First-principles data

Calculations on L21 AlPd$_2$Sc with LDA yield a calculated electronic band gap of 0.00 eV.
With GGA-PBEsol, we obtain for CrB-type calcium monosilicide (+1.6% biaxial strain in the (001) plane) a calculated electronic band gap of 0.00 eV.
With revTPSS, we obtain for diamond cubic silicon (space group Fd-3m, No. 227) a calculated electronic band gap of 0.54 eV. In experiments on it, the band gap is 1.12 eV (diamond structure).
With PBE0@PBE, we obtain for zinc-blende cadmium sulphide a calculated electronic band gap of 2.81 eV. Measurements on it find a band gap of 2.42 eV (sphalerite, 298 K).